When an O atom (bonded to 1 In, 1 Ga and 1 Zn; 3.92 Å from the defect) at an O vacancy holding one H (charge +1; as H on metal; the missing O was bonded to 2 Ga and 1 Zn; nearest metals Zn at 2.2 Å, Ga at 2.2 Å, Ga at 2.4 Å, Zn at 2.8 Å and Ga at 3.2 Å) in amorphous InGaZnO4 is calculated with LAK on r2SCAN geometries (remark: such values missed their lab check; a learned potential made the glass), the nuclear quadrupole coupling constant C_Q of ¹⁷O is 3.06 MHz.